Calculated properties

gas-phase DEA reaction RuCl4 + e⁻ → RuCl3 + Cl⁻ by PBE0-D3(BJ)//ωB97X-D3(BJ) (remark: not checked against measurements; a ground state's spin is unsure) → thermodynamic threshold energy at 0 K -1.08 eV
F-loss channel forming GeH⁻ in DEA to gaseous GeHF by PBE0-D3(BJ)//ωB97X-D3(BJ) (remark: not checked against measurements) → thermodynamic threshold energy at 0 K 3.93 eV